[HSE06 ΔSCF on r2SCAN geometries] alpha-Al2O3 [R-3c], F on O's site next to Zn on Al's site, charge 0, atom: Zn with 5 O at 1.89 to 2.22 Å and 1 F at 2.36 Å, part of the defect (remark: such values missed their lab check, which had only other elements): ΔEB(Zn 2p) relative to Zn_Al (q = -1) = 0.75 eV
[HSE06 ΔSCF on r2SCAN geometries] a-InGaZnO4, Zn atom (with a share of the trapped electrons; neighbours O at 1.94, 2.00 and 2.36 Å; nearest metal Ga at 2.42 Å; 1.54 Å from the defect) at an O vacancy (charge 0; the missing O was bonded to 1 Ga and 3 Zn; nearest metals Ga at 1.5 Å, Zn at 1.5 Å, Zn at 2.6 Å, Zn at 2.7 Å and Ga at 3.6 Å) (remark: not checked against measurements; a learned potential made the glass): Zn 2p chemical shift in binding energy, referenced to the average of all Zn sites in the defect-free film = 0.43 eV